DFT results

Formula, Symmetry, Case, Method, Remark, Result
thoreaulite (Ta2SnO6), -, -, "r2SCAN+rVV10 with independent particles and HSE06's gap, where absorption reaches 1 per μm", "by direct transitions alone, 0.11 eV above the indirect gap", photon energy at which absorption reaches 1 per μm 3.13 eV
GaInSe2, "R3m, rhombohedral", -, "an independent-particle absorption spectrum (r2SCAN, shifted to HSE06's gap)", -, photon energy at which absorption reaches 1 per μm 1.59 eV; electronic permittivity by independent particles 7.05; spread of the onset of absorption between polarisations 0.87 eV; computed height of the onset of absorption above the band gap 0.19 eV
Sn3TeSe5, P31m, -, "r2SCAN+rVV10 with independent particles and r2SCAN+rVV10's gap, where absorption reaches 1 per μm", "by direct transitions alone, 0.49 eV above the indirect gap", photon energy at which absorption reaches 1 per μm 1.14 eV
CsAuSe3, C2/c, -, "an independent-particle absorption spectrum (r2SCAN+rVV10, shifted to HSE06's gap)", "by direct transitions alone, 0.35 eV above the indirect gap", photon energy at which absorption reaches 1 per μm 2.09 eV
BiLiSe2, "R-3m, rhombohedral", "gap: HSE06, wavelength: 589, thickness: 500", "r2SCAN with independent particles and HSE06's gap, where absorption reaches 1 per μm", -, photon energy at which absorption reaches 1 per μm 2.02 eV
TeSe, "P3221, trigonal", "gap: HSE06, wavelength: 589, thickness: 500", "r2SCAN+D4 with independent particles and HSE06's gap, where absorption reaches 1 per μm", "by direct transitions alone, 0.10 eV above the indirect gap", photon energy at which absorption reaches 1 per μm 1.24 eV
SrTl2Cl4, "I4/mmm, tetragonal", "gap: HSE06, wavelength: 589, thickness: 500", "r2SCAN+rVV10 with independent particles and HSE06's gap, where absorption reaches 1 per μm", "by direct transitions alone, 0.45 eV above the indirect gap", photon energy at which absorption reaches 1 per μm 4.60 eV
NbKO2, "P63/mmc, hexagonal", "gap: HSE06, wavelength: 589, thickness: 500", "r2SCAN with independent particles and HSE06's gap, where absorption reaches 1 per μm", "by direct transitions alone, 0.43 eV above the indirect gap", photon energy at which absorption reaches 1 per μm 2.27 eV
MoGa4Cd3O12, "Ia-3, cubic", -, "r2SCAN with independent particles and HSE06's gap, where absorption reaches 1 per μm", "by direct transitions alone, 0.08 eV above the indirect gap", photon energy at which absorption reaches 1 per μm 2.98 eV
NbCsO2F2, "P4/mmm, tetragonal", "gap: HSE06, wavelength: 589, thickness: 500", "r2SCAN+rVV10 with independent particles and HSE06's gap, where absorption reaches 1 per μm", "by direct transitions alone, 1.03 eV above the indirect gap", photon energy at which absorption reaches 1 per μm 3.69 eV
alpha-zirconium nitride iodide, "Pmmn, orthorhombic", -, "r2SCAN with independent particles and rev-vdW-DF2's gap, where absorption reaches 1 per μm", -, photon energy at which absorption reaches 1 per μm 1.53 eV
TcLiO2F4, "P-421m, tetragonal", -, "r2SCAN+rVV10 with independent particles and HSE06's gap, where absorption reaches 1 per μm", "by direct transitions alone, 0.05 eV above the indirect gap", photon energy at which absorption reaches 1 per μm 4.23 eV